First-principles data

Task: estimate the r2SCAN+rVV10 result for the band of the umbrella of CH3 bonded to Ga (2 modes per cell) at the reacting site after the step Hf-O-H* + GaMe3 → Hf-O-GaMe2* + CH4 (earlier: HfCl4 binds at O-H and loses Cl as HCl, then H2O replaces the grafted group's Cl with OH, releasing HCl (three times)) on α-cristobalite SiO2(101) with 4.9 single silanols per nm² (1.6 nm² cell) (remark: not checked against measurements; the product may have lower forms).
Answer: IR band intensity per simulation cell (electric field along the surface normal) 8.0 km/mol

Task: estimate the PBEsol result for the band of the antisymmetric Ge-H stretch of GeH3 bonded to Ge (2 modes per cell) at the reacting site after the step Ge2H6(g) → GeH3* + GeH3* (at two bonded surface atoms (bare Ge and bare Ge)) on otherwise H-terminated Si(110) (1.3 nm² cell) (remark: not checked against measurements; the product may have lower forms; rough, from few k-points).
Answer: IR intensity per cell summed over both in-plane directions 300 km/mol

Task: estimate the r2SCAN+rVV10 result for the band of the C-H stretch of CH3 bonded to two Si (the highest in wavenumber of 3 such; one mode per cell) at the reacting site after the step SiMe3(NMe2) → SiMe3* + NMe2* on bare β-Si3N4(0001) (1.5 nm² cell) (remark: not checked against measurements; the product may have lower forms).
Answer: IR band intensity per simulation cell (electric field along the surface normal) 0.1 km/mol